undercoordinated Si atom with three O neighbours near the interface of 4H-SiC/SiO2 on the polar faces of the 4H-SiC, 4.6 Å into the amorphous SiO2 from interface 1, the Si face, (0001), of 4H-SiC against SiO2, total charge 0, reaction: Si• + H2 → Si-H + H
functional: HISS + transition-state theory with a kT/h prefactor
remark: one path at one site in one model; the same calculation in HSE06 missed its lab check
base-10 logarithm of the zero-point-corrected forward rate in s⁻¹ at 125 °C: 8.3
base-10 logarithm of the zero-point-corrected forward rate in s⁻¹ at 400 °C: 10.4
log10(k_rev/s⁻¹) with zero-point energy correction at 125 °C: 10.3
log10(k_rev/s⁻¹) with zero-point energy correction at 400 °C: 11.6

the gas-phase dissociative ionization e⁻ + InMe2Cl → InMe2⁺ + Cl + 2 e⁻
functional: r²SCAN-D4//ωB97X-D3(BJ)
remark: not checked against measurements
0 K thermochemical limit for the reaction: 10.19 eV